Calculated properties

Rh(hfac)(CO)2 adsorbed on Rh(111) precovered with 4.5 C2H5 per nm² (1.57 nm² cell, hfac: hexafluoroacetylacetonate) was studied in optB88-vdW//rev-vdW-DF2 (remark: the same calculation in rev-vdW-DF2 missed its lab check on clean surfaces), where its adsorption energy (negative if bound) equals -2.40 eV and its change in adsorption energy from the clean surface (positive if weaker) equals 1.01 eV. a near-interface Ge dangling bond backed by three Ge, GeO2 on Ge(001) (1.5 Å into the Ge from interface 2, total charge 0, reaction: Ge• + H2 → Ge-H + H) was studied in RPBE (remark: one path at one site in one model; not checked against measurements), where its reaction energy from separated reactants to separated products equals 2.12 eV.